A surface Hf atom (bonded to 6 O, and to Cl of the adsorbate; 1.1 Å below the adsorbate-free surface's top heavy atom) beside intact adsorbed MoO2Cl2 on hydroxylated monoclinic HfO2(001), with 7.6 bridging OH per nm² (coverage 0.95 per nm²) was studied in HSE06 ΔSCF on r2SCAN+rVV10 geometries (remark: its lab check passed, but had no case like this; less sure for a transition metal in a compound), where its core-level Hf 4f7/2 binding-energy shift (relative to the substrate's own line) equals -0.06 eV.